ZnV3O8 (P21/m); r2SCAN+U; m*$_{DOS}$ (electrons): 3.8 m0; CB effective density of states at 300 K: 1.9e+20 cm^-3; gap to the next-higher conduction band in the same spin channel: 0.00 eV; opposite-spin CB edge relative to the overall CB minimum: 0.19 eV; hole effective mass m$_{h}$*: 8.1 m0; valence band DOS mass: 8.8 m0
O$_{15}$Pb$_{5}$TiZr$_{4}$ (P1); r2SCAN; m*$_{DOS}$ (electrons): 2.3 m0; CB effective density of states at 300 K: 8.5e+19 cm^-3; CB1–CB2 separation: 0.12 eV; hole effective mass m$_{h}$*: 1.1 m0; valence band DOS mass: 1.2 m0; effective DOS N$_{v}$ (T = 300 K): 3.2e+19 cm^-3
AgMoO3F (P21/m); r2SCAN; m*$_{DOS}$ (electrons): 2.4 m0; CB effective density of states at 300 K: 9.4e+19 cm^-3; CB1–CB2 separation: 0.02 eV; hole effective mass m$_{h}$*: 2.2 m0; valence band DOS mass: 8.3 m0; effective DOS N$_{v}$ (T = 300 K): 6e+20 cm^-3
AmO$_{3}$Rb (Pm$\bar{3}$m); r2SCAN; m*$_{DOS}$ (electrons): 8.8 m0; CB effective density of states at 300 K: 6.6e+20 cm^-3; gap to the next-higher conduction band in the same spin channel: 0.00 eV; hole effective mass m$_{h}$*: 1.9 m0; valence band DOS mass: 4.8 m0; effective DOS N$_{v}$ (T = 300 K): 2.6e+20 cm^-3
AgAl$_{5}$Te$_{8}$ (F$\bar{4}$3m); r2SCAN+rVV10; m*$_{DOS}$ (electrons): 0.10 m0; CB effective density of states at 300 K: 8e+17 cm^-3; CB1–CB2 separation: 0.27 eV; hole effective mass m$_{h}$*: 0.55 m0; valence band DOS mass: 3.6 m0; effective DOS N$_{v}$ (T = 300 K): 1.7e+20 cm^-3
Ba2Ag2F7 (C2/m); r2SCAN; m*$_{DOS}$ (electrons): 15 m0; CB effective density of states at 300 K: 1.4e+21 cm^-3; gap to the next-higher conduction band in the same spin channel: 3.14 eV; opposite-spin CB edge relative to the overall CB minimum: 3.12 eV; hole effective mass m$_{h}$*: 8.7 m0; valence band DOS mass: 4.5 m0
Br$_{6}$MgRbV (C2); r2SCAN+U+rVV10; m*$_{DOS}$ (electrons): 4.7 m0; CB effective density of states at 300 K: 2.5e+20 cm^-3; gap to the next-higher conduction band in the same spin channel: 1.26 eV; opposite-spin CB edge relative to the overall CB minimum: 1.25 eV; hole effective mass m$_{h}$*: 13 m0; valence band DOS mass: 9.4 m0
Li$_{5}$N$_{5}$V$_{2}$ (C2/m); r2SCAN; m*$_{DOS}$ (electrons): 4.6 m0; CB effective density of states at 300 K: 2.5e+20 cm^-3; CB1–CB2 separation: 0.11 eV; hole effective mass m$_{h}$*: 1.2 m0; valence band DOS mass: 3.1 m0; effective DOS N$_{v}$ (T = 300 K): 1.4e+20 cm^-3
C$_{19}$H$_{14}$N$_{2}$O$_{4}$ (P$\bar{1}$); r2SCAN+rVV10; m*$_{DOS}$ (electrons): 2.1 m0; CB effective density of states at 300 K: 7.8e+19 cm^-3; CB1–CB2 separation: 0.30 eV; hole effective mass m$_{h}$*: 11 m0; valence band DOS mass: 7.4 m0; effective DOS N$_{v}$ (T = 300 K): 5.1e+20 cm^-3
Na2In2TeS3 (C2); r2SCAN+rVV10; m*$_{DOS}$ (electrons): 0.27 m0; CB effective density of states at 300 K: 3.5e+18 cm^-3; CB1–CB2 separation: 1.26 eV; hole effective mass m$_{h}$*: 0.89 m0; valence band DOS mass: 0.93 m0; effective DOS N$_{v}$ (T = 300 K): 2.2e+19 cm^-3
Tl2GeS3 (P-1); r2SCAN+rVV10; m*$_{DOS}$ (electrons): 0.86 m0; CB effective density of states at 300 K: 2e+19 cm^-3; CB1–CB2 separation: 0.86 eV; hole effective mass m$_{h}$*: 0.84 m0; valence band DOS mass: 1.6 m0; effective DOS N$_{v}$ (T = 300 K): 5e+19 cm^-3
LiN$_{3}$·H$_{2}$O (P6$_{3}$/mcm); r2SCAN; m*$_{DOS}$ (electrons): 1.5 m0; CB effective density of states at 300 K: 4.4e+19 cm^-3; CB1–CB2 separation: 0.00 eV; hole effective mass m$_{h}$*: 2.2 m0; valence band DOS mass: 2.4 m0; effective DOS N$_{v}$ (T = 300 K): 9.6e+19 cm^-3